Calculated properties

Within GGA-PBEsol, a neutral Mg-on-Au antisite in Mg4Au2Sn (R-3m) (28-atom cell, from the pure elements) is found to have an E_form of 1.56 eV.